Calculated properties

Crystal; Space group; Theory; Result; measured
As3Ca3Ga; P63/m, hexagonal; HSE06; "calculated direct band gap 2.22 eV; calculated fundamental gap including spin–orbit effects 1.75 eV"; -
Mn2O14Sb3Y3; R-3m, rhombohedral; HSE06; "calculated direct band gap 2.53 eV; calculated fundamental gap including spin–orbit effects 2.52 eV"; -
KRb2S4V; Pmmn, orthorhombic; HSE06; "calculated direct band gap 2.31 eV; calculated fundamental gap including spin–orbit effects 2.31 eV"; -
BiBr6RbSr; P-31c, trigonal; HSE06; "calculated direct band gap 4.68 eV; calculated fundamental gap including spin–orbit effects 3.47 eV; calculated smallest direct gap including spin–orbit coupling (SOC) 3.47 eV"; -
Cs3F3H12N4; I-43d, cubic; r2SCAN; calculated direct band gap 5.71 eV; -
Br8NpPb2Tl; P2/m, monoclinic; r²SCAN+U; "calculated direct band gap 2.61 eV; calculated fundamental gap including spin–orbit effects 1.74 eV"; -
Cd3HgTe4; P-4m2, tetragonal; HSE06; "calculated direct band gap 1.11 eV; calculated fundamental gap including spin–orbit effects 0.82 eV; calculated smallest direct gap including spin–orbit coupling (SOC) 0.82 eV"; Cd0.75Hg0.25Te (alloy, F-43m): optical gap 1.15 eV (film, electrodeposited as x = 0.72, annealed at 300 C with Hg loss, optical absorption), optical gap 1.03 eV (film, electrodeposited, annealed at 300 C, optical absorption)
Ag2Br5Na3; I4/mmm, tetragonal; HSE06; "calculated direct band gap 4.06 eV; calculated fundamental gap including spin–orbit effects 2.71 eV"; -